Computed values

GGA-PBEsol predicts that Hf randomly substituted for Al in NiAl (nickel monoaluminide) (Pm-3m) (24% of Al sites, equivalent to 11.8 per 100 total lattice sites) (remark: not fully relaxed) has a typical dNN(Hf–Hf) of 3.06 Å, a typical distance d(Hf–Al) to the closest Al atom of 2.91 Å, a typical distance d(Hf–Ni) to the closest Ni atom of 2.56 Å, a typical dNN(Al–Al) of 2.85 Å, a typical distance d(Al–Ni) to the closest Ni atom of 2.47 Å and a typical dNN(Ni–Ni) of 2.80 Å.